cubic TiCH in F$\bar{4}$3m, element: Ti; DFT-r2SCAN; average screening contribution to the Ti 2p3/2 shift 0.62 eV
trigonal Ti$_{2}$NH$_{2}$ in P$\bar{3}$m1, element: Ti; DFT-r2SCAN; average screening contribution to the Ti 2p3/2 shift -0.07 eV